Calculated properties

According to PBEsol on r²SCAN geometries, Au_Ti in a-Ti42Si8N50 (unweighted average over sites) (remark: not checked against measurements; a learned potential made the glass; some hops don't start from their lowest state; other atoms move most in some hops; only 1 site gave a value; sites were chosen for an easy hop of the host's atom) has a difference in vacancy-mediated diffusion activation energy from Ti self-diffusion, taken as barrier difference less vacancy binding energy of 0.89 eV.
According to RPBE on r²SCAN geometries, Ge on Ti's site in amorphous TiSi (mean over sites) (remark: not checked against measurements; a learned potential made the glass; some hops differ from the host atom's; only 2 sites gave a value; sites were chosen for an easy hop of the host's atom) has a difference in vacancy-mediated diffusion activation energy from Ti self-diffusion, taken as barrier difference less vacancy binding energy of -0.08 eV.